First-principles data

Q: What does HSE06@PBE give for Ga6NP5 (space group C222, No. 21) (biaxial ε∥ = +1.2%, (001) plane)?
A: The calculated bandgap is 1.4 eV.

Q: What does DFT-LDA give for calcium hafnium zirconium oxide (Ca3HfZr2O9) (space group Cmmm, No. 65) (remark: doubtful)?
A: The reciprocal of the direction-averaged inverse hole effective mass is 1.317 m_e.

Q: What does PBE+D3(BJ) give for VInN2Cl2 (space group Cm, No. 8)?
A: The shortest N nearest-neighbour distance is 1.647 Å and the largest N–ligand distance in the first coordination shell is 2.148 Å.

Q: What does GGA-PBE give for MgCaNCl (space group I-4m2, No. 119)?
A: The calculated Eg (direct) is 1.311 eV.